DFT results

hybrid DFT (HSE06) predicts that SrCaAuSb (space group F4̄3m) (+1.5% uniaxial strain along [100]) has a crystallographic density D_x of 6.413 g/cm3, a mean NN distance of 3.315 Å, a minimum first-shell distance around Sb of 3.323 Å, a longest center-to-vertex distance in the Sb coordination polyhedron of 3.374 Å and an average transverse strain of -0.409 %.

DFT (r2SCAN) predicts that MnFe₂In (space group Fm3̄m) (remark: not the ground state) has a crystallographic density D_x of 8.105 g/cm3, a mean NN distance of 2.656 Å, a unit-cell edge length a of 6.133 Å and an average In-site bond length (8 nearest neighbors) of 2.656 Å.

DFT (r2SCAN) gives Zn2BN2Cl (space group C2/c) a crystallographic density D_x of 4.065 g/cm3, a mean NN distance of 1.727 Å, a unit-cell edge length a of 8.978 Å, a b-axis lattice constant of 6.246 Å, a unit-cell edge length c of 6.382 Å and a lattice parameter β (conventional cell) of 110.6 °.

DFT (r2SCAN) predicts that Ca₂PdAgP₂ (space group P6̄m2) has a crystallographic density D_x of 4.837 g/cm3, a mean NN distance of 2.645 Å, a unit-cell edge length a of 4.176 Å, a unit-cell edge length c of 8.101 Å and an average Ag-site bond length (3 nearest neighbors) of 2.411 Å.

DFT (r2SCAN) gives ZnGa2GeN4 (space group Pmm2) a crystallographic density D_x of 6.052 g/cm3, a mean NN distance of 1.879 Å, a unit-cell edge length a of 3.170 Å, a b-axis lattice constant of 6.416 Å, a unit-cell edge length c of 4.499 Å and an average Ge-site bond length (4 nearest neighbors) of 1.884 Å.

DFT (r2SCAN) gives Zn₂SnTe₂Se₂ (space group P2) a crystallographic density D_x of 5.429 g/cm3, a mean NN distance of 2.543 Å, a unit-cell edge length a of 5.846 Å, a b-axis lattice constant of 5.840 Å, a unit-cell edge length c of 5.940 Å and a lattice parameter β (conventional cell) of 92.05 °.

DFT (r2SCAN) gives Nb₃Mo₃RuRh (space group Pmm2) a crystallographic density D_x of 9.945 g/cm3, a mean NN distance of 2.591 Å, a unit-cell edge length a of 5.040 Å, a b-axis lattice constant of 5.058 Å, a unit-cell edge length c of 5.047 Å and an average Rh-site bond length (12 nearest neighbors) of 2.824 Å.

DFT-PBEsol predicts that cerium oxyselenide (space group P3̄m1) has a crystallographic density D_x of 6.993 g/cm3, a mean NN distance of 2.470 Å, a unit-cell edge length a of 3.936 Å, a unit-cell edge length c of 6.924 Å and an average Ce-site bond length (4 nearest neighbors) of 2.344 Å.

DFT-PBEsol gives Zr₄AlC₂P (space group P6̄m2) a crystallographic density D_x of 5.727 g/cm3, a mean NN distance of 2.438 Å, a unit-cell edge length a of 3.351 Å, a unit-cell edge length c of 13.32 Å and an average Al-site bond length (6 nearest neighbors) of 3.026 Å.

DFT (r2SCAN) predicts that CsKNa3H5 (space group Cm) has a crystallographic density D_x of 2.032 g/cm3, a mean NN distance of 2.492 Å, a unit-cell edge length a of 12.17 Å, a b-axis lattice constant of 3.628 Å, a unit-cell edge length c of 10.03 Å and a lattice parameter β (conventional cell) of 114.8 °.

hybrid DFT (HSE06) predicts that CsY2TlTe4 (space group P-6m2) has a crystallographic density D_x of 5.726 g/cm3, a mean NN distance of 3.238 Å, a unit-cell edge length a of 4.480 Å, a unit-cell edge length c of 17.11 Å and an average Te-site bond length (3 nearest neighbors) of 3.102 Å.

DFT (r2SCAN) predicts that BeGa2SiN4 (space group I-42m) has a crystallographic density D_x of 4.902 g/cm3, a mean NN distance of 1.810 Å, a unit-cell edge length a of 4.282 Å, a unit-cell edge length c of 8.594 Å and an average Ga-site bond length (4 nearest neighbors) of 1.928 Å.

DFT (r2SCAN) gives CdAu₂Sn (space group Pm) a crystallographic density D_x of 12.38 g/cm3, a mean NN distance of 2.816 Å, a unit-cell edge length a of 3.654 Å, a b-axis lattice constant of 4.271 Å, a unit-cell edge length c of 5.661 Å and a lattice parameter β (conventional cell) of 108.4 °.

DFT (r2SCAN) predicts that SrCaTe₆ (space group P4̄) has a crystallographic density D_x of 5.685 g/cm3, a mean NN distance of 2.985 Å, a unit-cell edge length a of 7.865 Å, a unit-cell edge length c of 4.219 Å and an average first-shell bond length around the Te site of 2.815 Å.

hybrid DFT (HSE06) gives SrCa₃Au₂Sb₂ (space group P4̄m2) a crystallographic density D_x of 6.348 g/cm3, a mean NN distance of 3.276 Å, a unit-cell edge length a of 5.397 Å, a unit-cell edge length c of 7.591 Å, an average bond length from Sr to its 8 closest atoms of 3.341 Å and an average bond length from Ca to its 8 closest atoms of 3.286 Å.

hybrid DFT (HSE06) predicts that BeHg₃Te₄ (space group I4̄2m) has a crystallographic density D_x of 7.400 g/cm3, a mean NN distance of 2.602 Å, a unit-cell edge length a of 6.325 Å, a unit-cell edge length c of 12.58 Å and an average bond length from Hg to its 4 closest atoms of 2.836 Å.

hybrid DFT (HSE06) gives KCl₂ (space group I4/mmm) a crystallographic density D_x of 1.719 g/cm3, a mean NN distance of 2.703 Å, a unit-cell edge length a of 4.417 Å, a unit-cell edge length c of 21.78 Å and an average K-site bond length (5 nearest neighbors) of 3.139 Å.

DFT (r2SCAN) gives MgYInCu (space group F-43m) a crystallographic density D_x of 5.746 g/cm3, a mean NN distance of 3.013 Å, a unit-cell edge length a of 6.959 Å and an average In-site bond length (8 nearest neighbors) of 3.013 Å.

hybrid DFT (HSE06) predicts that NaKHgTe (space group F4̄3m) has a crystallographic density D_x of 4.992 g/cm3, a mean NN distance of 3.480 Å, a unit-cell edge length a of 8.038 Å and an average Na-site bond length (8 nearest neighbors) of 3.480 Å.

DFT (r2SCAN) gives Ti₃Ag₂Ga (space group P4/mmm) a crystallographic density D_x of 7.270 g/cm3, a mean NN distance of 2.795 Å, a unit-cell edge length a of 2.834 Å, a unit-cell edge length c of 12.20 Å and an average Ag-site bond length (12 nearest neighbors) of 2.882 Å.

DFT-PBEsol predicts that MoRu (space group Pmma) has a crystallographic density D_x of 11.41 g/cm3, a mean NN distance of 2.672 Å, a unit-cell edge length a of 4.369 Å, a b-axis lattice constant of 2.779 Å, a unit-cell edge length c of 4.724 Å and an average Ru-site bond length (12 nearest neighbors) of 2.730 Å.

DFT (r2SCAN) gives CdZnTe₂ (space group I4̄2d) a crystallographic density D_x of 5.668 g/cm3, a mean NN distance of 2.699 Å, a unit-cell edge length a of 6.353 Å, a unit-cell edge length c of 12.57 Å and an average bond length from Cd to its 4 closest atoms of 2.834 Å.

DFT-PBEsol gives PdPtTe2 (space group C2/m) a crystallographic density D_x of 10.89 g/cm3, a mean NN distance of 2.780 Å, an average bond length from Pd to its 8 closest atoms of 2.809 Å and an average bond length from Pt to its 8 closest atoms of 2.780 Å.

DFT (r2SCAN) predicts that MoPt₂Au (space group P4/mmm) has a crystallographic density D_x of 17.95 g/cm3, a mean NN distance of 2.742 Å, a unit-cell edge length a of 2.800 Å, a unit-cell edge length c of 8.058 Å and an average Au-site bond length (12 nearest neighbors) of 2.887 Å.